TiPtAu in P4/nmm, (100) surface, 10.1 Å film
functional: r2SCAN
mean density of states in a window of roughly ±0.2 eV centred on E_F: 0.702 states/eV per atom

Sc2ZrN2 in R-3m, (11-20) surface, 6.4 Å film
functional: HSEsol
mean density of states in a window of roughly ±0.2 eV centred on E_F: 0.379 states/eV per atom

Ta3WMo2 in P4/mmm
functional: PBEsol
mean density of states in a window of roughly ±0.2 eV centred on E_F: 0.679 states/eV per atom
VRH shear modulus G: 82.28 GPa
E_VRH: 222.6 GPa
C11: 399.9 GPa
C12: 176.5 GPa
C13: 178.0 GPa

Heusler AlAu2Sc, (110) surface plane, 11.5 Å thick
functional: LDA
mean density of states in a window of roughly ±0.2 eV centred on E_F: 0.515 states/eV per atom

IrAl3 intermetallic in P42/mnm, #136, (100) surface plane, 16.3 Å thick
functional: r²SCAN+D3(BJ)
mean density of states in a window of roughly ±0.2 eV centred on E_F: 0.335 states/eV per atom

hafnium germanide HfGe in Fm-3m, #225, (001) surface plane, 5.4 Å thick
functional: PBEsol
mean density of states in a window of roughly ±0.2 eV centred on E_F: 0.376 states/eV per atom

Pt3Ni4 intermetallic in R-3m, #166, (11-20) surface plane, 4.0 Å thick
functional: PBEsol
mean density of states in a window of roughly ±0.2 eV centred on E_F: 1.803 states/eV per atom
spin polarization ratio near the Fermi energy: -61.08 %
maximum spin magnetic moment on a single atom: 0.912 Bohr magnetons

Au3InAl intermetallic in P21/m, #11
functional: r2SCAN
mean density of states in a window of roughly ±0.2 eV centred on E_F: 0.264 states/eV per atom